Simulation summary

Q: What does PBE give for Co$_2$PdSi$_6$ (P$\bar{3}$m1) (constrained to the Co$_2$NiSi$_6$ lattice)?
A: The density of states within about 0.2 eV of the Fermi level is 0.221 states/eV per atom.